Simulation summary

BH3* → BH2* + H* on Ir(111) with 2.5 nm⁻² of preadsorbed N,N'-dimethylacetamidinate, 1.61 nm² cell, Me-amd: N,N'-dimethylacetamidinate
functional: harmonic transition-state theory on rev-vdW-DF2
remark: this method missed its lab check on clean surfaces' barriers; no saddle was found on the path; further bonds break past the saddle
lg(k_fwd/s⁻¹) at 200 °C: 12.9
lg(k_fwd/s⁻¹) at 300 °C: 13.1
lg(k_fwd/s⁻¹) at 400 °C: 13.1
common logarithm of the rate constant of the back reaction in s⁻¹ per site, at 300 °C and unit coverages: 13.1

reaction Rh(EtCp)(cod)* → Rh(cod)* + (EtCp)* on Rh(211) precovered with 7.9 NH per nm², 1.78 nm² cell, cod: 1,5-cyclooctadiene
functional: harmonic transition-state theory on r2SCAN+rVV10//rev-vdW-DF2
remark: the same calculation in rev-vdW-DF2 missed its lab check on clean surfaces' barriers; only an estimate, as no saddle converged; the slab's lower magnetic state isn't used; may be too fast, as any rise to the separated fragments isn't counted
lg(k_fwd/s⁻¹) at 200 °C: 3.6
lg(k_fwd/s⁻¹) at 300 °C: 5.0
lg(k_fwd/s⁻¹) at 400 °C: 6.1

reaction Ru(CH2CHCH2)2(cod)* → Ru(CH2CHCH2)2* + cod* on Ru(0001) precovered with 1.9 CH2CHCH2 per nm², 1.59 nm² cell, cod: 1,5-cyclooctadiene
functional: harmonic transition-state theory on r2SCAN+rVV10//rev-vdW-DF2
remark: the same calculation in rev-vdW-DF2 missed its lab check on clean surfaces' barriers; DFT didn't follow the whole path; the saddle is mainly another motion than the bond's breaking; may be too fast, as any rise to the separated fragments isn't counted
lg(k_fwd/s⁻¹) at 200 °C: -3.2
lg(k_fwd/s⁻¹) at 300 °C: 0.0
lg(k_fwd/s⁻¹) at 400 °C: 2.2
log10 of the reactive sticking coefficient at 300 °C, neglecting site blocking by the layer: -3.2

the reaction MoO2Br2* → MoOBr2* + O* on Mo(321) precovered with 16.2 B per nm², 1.11 nm² cell
functional: harmonic transition-state theory on rev-vdW-DF2
remark: this method missed its lab check on clean surfaces' barriers; it may split as it lands; the barrier may be too high, as the path starts above the reactants' lowest state; the surface itself rearranges; the layer rearranges into a higher form than its reference, and a lower one may exist; the search may have missed a lower arrangement of the layer; a lower path, on which other bonds change too, may exist; may be too fast, as any rise to the separated fragments isn't counted; further bonds break past the saddle
lg(k_fwd/s⁻¹) at 200 °C: 3.8
lg(k_fwd/s⁻¹) at 300 °C: 5.5
lg(k_fwd/s⁻¹) at 400 °C: 6.7

cleavage of hydrogen from surface-bound CH3, with CH2 and H both staying adsorbed, on NiAl(100) terminated by aluminum
functional: harmonic transition-state theory on optB88-vdW//rev-vdW-DF2
remark: the same calculation in rev-vdW-DF2 missed its lab check on barriers
lg(k_fwd/s⁻¹) at 200 °C: -0.7
lg(k_fwd/s⁻¹) at 300 °C: 1.5
lg(k_fwd/s⁻¹) at 400 °C: 3.0
common logarithm of the rate constant of the back reaction in s⁻¹ per site, at 300 °C and unit coverages: -0.7